formula & case & method & remark & IR intensity per cell with the field normal to the surface [km/mol] \\
\hline
α-cristobalite SiO2(101) with 2.4 OSiMe3 and 2.4 OH per nm² & band of the bend of OH bonded to Si (mixed with the rock of CH3 bonded to Si; Si-O stretch of OH bonded to Si; 2 modes per cell), 1.6 nm² cell & PBEsol & not checked against measurements; one of several forms of this termination; less sure, as it couples to atoms that were held & 25 \\